First-principles data

* ordered Hf0.5Zr0.5O2 (Pc), H_i-La_Hf pair, polar orthorhombic phase, Hf and Zr in alternate (001) planes, charge -1, spin 1/2, about C1 symmetry, nucleus: Zr with 7 O at 2.07 to 2.30 Å, with the most spin: DD-PBE0 on HSE06 geometries (remark: not checked against measurements; this charge is never the stable one) ⁹¹Zr quadrupole coupling constant CQ 37.9 MHz
* monoclinic ZrO2 (P2_1/c), Tc_Zr, charge -3, spin 1, about C1 symmetry, nucleus: Zr with 7 O at 2.05 to 2.29 Å, 3.19 Å from the atom with the most spin: r²SCAN on HSE06 geometries (remark: not checked against measurements; this charge is never the stable one; the ground state is unsure) ⁹¹Zr quadrupole coupling constant CQ -26.3 MHz
* monoclinic HfO2 (P2_1/c), Zr_Hf-Y_Hf pair, charge +1, spin 1, about C1 symmetry, nucleus: Zr with 7 O at 2.00 to 2.27 Å, part of the defect, 3.65 Å from the atom with the most spin: DD-PBE0 on HSE06 geometries (remark: the sign means little, as η is near 1) ⁹¹Zr quadrupole coupling constant CQ -27.5 MHz
* zircon (ZrSiO4), N_O, charge +2, spin 1/2, about C1 symmetry, nucleus: Zr with 7 O at 2.02 to 2.45 Å and 1 N at 2.21 Å, 2.21 Å from the atom with the most spin: HSE06 (remark: a lower, rearranged state exists) ⁹¹Zr quadrupole coupling constant CQ -28.4 MHz, quadrupolar asymmetry parameter ηQ 0.89, spin density integrated over the atom's Voronoi cell -0.008 electrons, l = 0 projected spin population in the atom's PAW sphere -0.002 electrons, d contribution to the site's PAW-sphere spin magnetisation -0.007 electrons
* alpha-Al2O3 (R-3c), Y on Al's site next to Zr on Al's site, charge -1, spin 1, about C1 symmetry, nucleus: Zr with 6 O at 2.09 to 2.22 Å, part of the defect and with the most spin: DD-PBE0 on HSE06 geometries (remark: not checked against measurements; the sign means little, as η is near 1) ⁹¹Zr quadrupole coupling constant CQ -26.8 MHz
* α-quartz SiO2 (P3_221), Zr_Si-F_O pair, charge 0, spin 1/2, about C1 symmetry, nucleus: Zr with 3 O at 1.92 to 1.95 Å and 1 F at 2.24 Å, part of the defect and with the most spin: r²SCAN on HSE06 geometries (remark: not checked against measurements; this charge is never the stable one; the sign means little, as η is near 1) ⁹¹Zr quadrupole coupling constant CQ -41.0 MHz
* C-type Y2O3, Zr_Y-Zr_Y pair, charge -1, spin 1/2, on the Y site with 6 O at a mean 2.28 Å and the Y site with 6 O at a mean 2.28 Å, about C1 symmetry, nucleus: Zr with 6 O at 2.16 to 2.26 Å, part of the defect and with the most spin: r²SCAN on HSE06 geometries (remark: not checked against measurements) ⁹¹Zr quadrupole coupling constant CQ -34.0 MHz